First-principles data

Calculations on Fm3̄m Pd(111) deposited on C2/m CuNbO₃(021) with r2SCAN+rVV10 with HSE06 band edges (remark: this method failed a lab check: a barrier's change between two metals on one substrate) yield an electron barrier of 1.09 eV and a hole barrier of 1.15 eV.

Calculations on Na(110) on top of tetragonal zirconia-structured ZrO₂(101) with r2SCAN+rVV10 with HSE06 band edges yield an electron barrier of 0.532 eV.